DFT results

r2SCAN meta-GGA run on ScRu2Al2 [No. 127] finished: interband ε2 (0.5 eV) = 37, interband ε2 (0.75 eV) = 37, interband ε2 (1 eV) = 43, interband ε2 (1.25 eV) = 30, interband ε2 (1.5 eV) = 28, interband ε2 (2 eV) = 22
r²SCAN+rVV10 run on KGeBr3 [No. 33] finished: formation energy = -1.2 eV/atom
r2SCAN meta-GGA run on La2Rh5As2 [No. 123] finished: reflectance (450 nm) = 45 %, reflectance (550 nm) = 52 %, reflectance (633 nm) = 57 %, reflectance (650 nm) = 58 %
r2SCAN meta-GGA run on Ag5Au2 [No. 15] finished: states at the Fermi level = 0.27 per eV per atom